crystal; symmetry; method; average electron effective mass [mₑ]
Ba4Zr3TiO12; I4mm; r2SCAN; 0.84
tetragonal CuGa2AsTe2; I-4m2; r²SCAN+rVV10; 0.07